PBEsol predicts that LiBaSb [P6<sub>3</sub>/mmc, hexagonal] has a softest optical mode frequency at q = 0 (negative if unstable) of 65.37 cm-1.
r2SCAN predicts that ZnCd<sub>2</sub>Se<sub>3</sub> [P3m1, trigonal] (-2% [0001] uniaxial strain) has a softest optical mode frequency at q = 0 (negative if unstable) of 22.50 cm-1.